A Ni atom (in HNiS; bonded to S, and to 2 O of the surface) of the adsorbed product of the step O-Ni(C5H5)* + H2S → O-Ni(SH)* + CpH (earlier: NiCp2 binds at O-H and loses Cp as CpH) on α-cristobalite SiO2(101) with 4.9 single silanols per nm² (coverage 0.61 per nm²) was studied in r2SCAN ΔSCF on r2SCAN+rVV10 geometries (remark: not checked against measurements; the product may have lower forms; about the mean of a spin-split line; functionals disagree widely; less sure for a transition metal in a compound), where its initial-state part of BE(Ni 2p3/2) − BE(2p3/2 of Ni bonded to 4 C in Ni(CO)4 gas) equals 0.31 eV.